BeHg2ZnTe4 (space group Pmm2) / r2SCAN+rVV10+SOC / ΔHf -0.30 eV per atom
NaIrF6 (space group No. 166) / mTASK / magnetic moment 0.25 μB/atom
LuInO3 (space group No. 74) / DFT-HSE06 / ΔHf -2.54 eV per atom
Sr2AuAl (space group R3m) / PET-OMat-S (machine-learned potential) / isotropic shear modulus μ (Hill approximation) 8.83 GPa / aggregate Young's modulus Y (VRH) 22.99 GPa / C11 44.50 GPa / C12 21.42 GPa / C13 10.77 GPa / C33 19.34 GPa